crystal, space group, system, functional, result, measured
Al2In2NAs2Sb, Pmm2, -, PBE, E_f -0.14 eV/atom, -
monoclinic InScAl2O6, P21/c, -0.5% biaxial strain in the (001) plane, HSE06, theoretical Eg (direct) 3.546 eV, -
rhombohedral Zr4HfO10, R-3m, -, PBEsol, D_calc 7.212 g/cm^3; ⟨dNN⟩ 2.188 angstrom; a-axis lattice constant 3.578 angstrom; lattice constant c 43.82 angstrom; average distance from the Hf site to its 8 nearest neighbors 2.185 angstrom, -
In3GaPAs3, Pmm2, -2% biaxial strain in the (001) plane, r2SCAN, theoretical Eg (direct) 0.485 eV, -
CoNi3Si8, C2/m, +1% uniaxial strain along [010], PBEsol, maximum distance from Ni to its first-shell neighbors 2.342 angstrom; mean transverse strain ε_trans -0.284 %, -
orthorhombic AgMg2GaSe4, Pmn21, "+3.6% biaxial strain in the (010) plane, other dimensions held", r2SCAN, ⟨dNN⟩ 2.529 angstrom; smallest first-neighbour distance of magnesium 2.622 angstrom; maximum distance from Mg to its first-shell neighbors 2.656 angstrom, -
SrCeO3, P3m1, -4.5% biaxial strain in the (0001) plane, HSE06, theoretical Eg (direct) 3.648 eV, -
wurtzite zinc telluride, -, -, LDA, B0 56 GPa, "ZnTe (cubic ZnS type, F-43m): bulk modulus = 51 GPa (mean cation polyhedral modulus, equals crystal's by symmetry)"